Simulation summary

formula	case	functional	remark	result
HF* → F* + H* elementary step on the (112) facet of tetragonal MoSi2 (Si termination, 16.9 F/nm² precoverage)	slab cell with a surface area of 1.24 nm²	harmonic transition-state theory on optB88-vdW//rev-vdW-DF2	the same calculation in rev-vdW-DF2 missed its lab check on clean surfaces' barriers; the surface itself rearranges; the layer has a lower arrangement that the search missed; the barrier may be too high, as the path starts above the reactants' lowest state; the layer rearranges into a higher form than its reference, and a lower one may exist; may include a further rebuilding of the surface	log10 of the forward rate coefficient in s⁻¹ at 200 °C 0.1; log10 of the forward rate coefficient in s⁻¹ at 300 °C 2.0; log10 of the forward rate coefficient in s⁻¹ at 400 °C 3.4
Si vacancy near the SiO2/relaxed Si0.75Ge0.25(001) interface	1.2 Å into the Si0.75Ge0.25 from interface 1, at a site bonded to 1 Ge + 1 O + 2 Si	HISS	one site in one model; one charge is only metastable; includes a wider rearrangement of the stack; its rebonding leaves an atom further out short of a bond; not converged with the cell's size; the same calculation in HSE06 missed its lab check	E_t − E_v (-1/-2), Si0.75Ge0.25 1.36 eV
zero-bias junction of FE Hf0.5Zr0.5O2(001) (Pca2_1) with Ti-terminated TiN(111) on both sides	8 cation planes (ordered alloy), rock-salt TiN under strain to fit the film, abrupt single-domain interfaces, polarization taken relative to cubic fluorite, W for the metal of the electrode's first plane at the top interface, polarized away from the top interface	LDA on r2SCAN+rVV10 geometries	the same calculation in HSE06 missed its lab check; the film became distorted at an interface	n-type SBH (polarization away from the interface) 1.06 eV; n-type SBH (polarization into the interface) 0.29 eV; hole barrier Φ_h at the interface with negative bound polarization charge 2.89 eV; depth of the valence-band maximum below the electrode Fermi level (P toward the interface) 3.66 eV
amorphous InGaZnO_x (In/Ga/Zn molar ratio 1/4/1)	O atom (neighbours Ga at 1.91 Å (which has 5 O), Ga at 1.97 Å (6 O), Ga at 2.02 Å (5 O), Zn at 2.17 Å (5 O)), quenched structure 7, no defects	r2SCAN ΔSCF	not checked against measurements; a learned potential made the glass	oxygen 1s core-level binding energy minus its mean value in the film without defects -0.67 eV
bare Rh(111)	band of the C-H stretch of CH3 bonded to C (mixed with the C-H stretch of CH2 bonded to C and two Rh; the higher in wavenumber of 2 such; one mode per cell) at the reacting site before the step Et* + H* → C2H6 (earlier: C2H6 dissociates at a bond to H), 1.0 nm² cell	DFT-PBEsol	not checked against measurements	infrared intensity per cell for polarization perpendicular to the surface 2.4 km/mol
diffusion of the Ni self-interstitial along the coincidence interface of Si-terminated NiSi2(111) with O-terminated α-quartz SiO2(0001)	near-coincidence 7:4 cell, rotated through 19.1°, SiO2 layer under 2.4% and 2.4% in-plane strain	DFT-PBEsol	the same calculation in r2SCAN missed its lab check; an idealized interface	energy barrier to migration along [-101] 1.73 eV; energy barrier to migration along [1-21] 1.73 eV
amorphous In-Zn mixed oxide with a molar In-to-Zn ratio of 1:5	Zn atom (neighbours O at 1.87, 1.96, 2.04, 2.07 and 2.45 Å; nearest metal Zn at 2.74 Å; 3.59 Å from the defect) at interstitial H (charge +1; as a hydroxyl; nearest metals Zn at 2.2 Å, Zn at 2.3 Å, Zn at 2.4 Å, Zn at 2.5 Å and Zn at 2.6 Å)	LAK ΔSCF on r2SCAN geometries	not checked against measurements; a learned potential made the glass; without the cell's charged background, about 0.2 eV higher per unit of positive charge	zinc 2p core-level binding energy minus its mean value in the film without defects 0.02 eV
amorphous In-Ga mixed oxide with a molar In-to-Ga ratio of 2:1	O atom (bonded to 1 In and 2 Ga; 4.00 Å from the defect) at interstitial H (charge -1; as a hydroxyl; nearest metals Ga at 2.4 Å, In at 2.5 Å, In at 2.7 Å, In at 2.9 Å and In at 3.0 Å)	DFT-r2SCAN	such values missed their lab check; a learned potential made the glass; the structure isn't a minimum in HSE06; it may ionize in a larger cell; metals trap two of the electrons, and in HSE06 such forms are almost never as stable as charge +1	nuclear quadrupole coupling constant C_Q of ¹⁷O 3.78 MHz; asymmetry parameter η of the electric field gradient tensor 0.89